1. the reaction Ru(CH3CH)Cp(CO)2* → RuCp(CO)2* + CH3CH* on Ru(0001): RPBE//rev-vdW-DF2 (remark: the barrier may be too low, as DFT didn't follow the whole path) activation energy from the adsorbed reactant 0.04 eV
2. the reaction MoOCl4* → MoCl4* + O* on Mo(110) precovered with 7.1 CH3 per nm², 1.12 nm² cell: RPBE//rev-vdW-DF2 (remark: the layer rearranges into a higher form than its reference, and a lower one may exist; the barrier may be too high, as the path starts above the reactants' lowest state) activation energy from the adsorbed reactant 0.84 eV